{"compound": "Ba2IrCu", "space_group": "R3m", "system": "neutral Cu vacancy, 28-atom cell", "method": "DFT (LDA)", "N(E) within ~0.4 eV of E_F [states/eV per atom]": 0.710}
{"compound": "trigonal ZrMoSe3Te", "space_group": "P3m1", "method": "MVS", "N(E) within ~0.4 eV of E_F [states/eV per atom]": 0.351}
{"compound": "monoclinic TiAl7", "space_group": "C2/m", "system": "neutral point defect V_Al (site 4 of 4), 32-atom cell", "method": "optB86b-vdW", "N(E) within ~0.4 eV of E_F [states/eV per atom]": 0.526}
{"compound": "cubic TiCo4Pt", "space_group": "F-43m", "system": "neutral point defect V_Co, 24-atom cell", "method": "DFT (r2SCAN)", "remark": "doubtful", "N(E) within ~0.4 eV of E_F [states/eV per atom]": 0.962, "spin polarisation of the electronic states near the Fermi level [%]": -51.92, "net spin magnetisation per cell [μ_B]": 23.83, "maximum local spin moment [μ_B]": 1.899}
{"compound": "tetragonal Sc2Ti2BiSb", "space_group": "I4mm", "system": "neutral point defect Sc_Bi, 30-atom cell", "method": "hybrid DFT (HSE06)", "N(E) within ~0.4 eV of E_F [states/eV per atom]": 0.833}
{"compound": "hexagonal Sc5Ge3", "space_group": "P63/mcm", "system": "substitutional vanadium on the Ge site, 1 in 12", "method": "hybrid DFT (HSE06)", "N(E) within ~0.4 eV of E_F [states/eV per atom]": 0.433, "spin polarisation of the electronic states near the Fermi level [%]": -13.79, "net spin magnetisation per cell [μ_B]": 4.146, "maximum local spin moment [μ_B]": 2.975}
{"compound": "tetragonal NbCoSi", "space_group": "P4/nmm", "system": "point defect In_Si, 1 in 8", "method": "DFT-PBEsol", "N(E) within ~0.4 eV of E_F [states/eV per atom]": 0.542}
{"compound": "tetragonal Y2Pd4ZnSi3", "space_group": "P-4m2", "system": "point defect Au_Zn, 1 in 4", "method": "hybrid DFT (HSE06)", "N(E) within ~0.4 eV of E_F [states/eV per atom]": 0.434}
{"compound": "monoclinic Ti8Al3", "space_group": "C2/m", "system": "point defect In_Al (next to 12 Ti), 1 in 9", "method": "DFT-PBEsol", "N(E) within ~0.4 eV of E_F [states/eV per atom]": 1.072}
{"compound": "Ta3Cr5N4", "space_group": "P4mm", "method": "DFT (r2SCAN)", "remark": "doubtful", "N(E) within ~0.4 eV of E_F [states/eV per atom]": 0.327, "spin polarisation of the electronic states near the Fermi level [%]": -7.50, "maximum local spin moment [μ_B]": 2.500}
{"compound": "rhombohedral Sc4Cu2GaAl", "space_group": "R-3m", "system": "neutral point defect V_Sc (14-fold site), 32-atom cell", "method": "DFT (r2SCAN)", "N(E) within ~0.4 eV of E_F [states/eV per atom]": 0.645}
{"compound": "L12 Pt3Ag", "space_group": "Pm-3m", "system": "substitutional vanadium on the Ag site, 1 in 8", "method": "r²SCAN+SOC", "N(E) within ~0.4 eV of E_F [states/eV per atom]": 0.889}
{"compound": "hexagonal TaCo", "space_group": "P63/mmc", "system": "neutral point defect Ta_Co, 36-atom cell", "method": "DFT (r2SCAN)", "N(E) within ~0.4 eV of E_F [states/eV per atom]": 1.018}
{"compound": "Mg4LaZn", "space_group": "Pmma", "method": "optB86b-vdW", "N(E) within ~0.4 eV of E_F [states/eV per atom]": 0.575}
{"compound": "tetragonal Hf2TiTaN", "space_group": "P4/mmm", "system": "neutral point defect V_Hf, 40-atom cell", "method": "DFT (r2SCAN)", "N(E) within ~0.4 eV of E_F [states/eV per atom]": 0.744}
{"compound": "Ti5Se4", "space_group": "I4/m", "system": "N substituting for Se, 1 in 12", "method": "hybrid DFT (HSE06)", "N(E) within ~0.4 eV of E_F [states/eV per atom]": 0.501}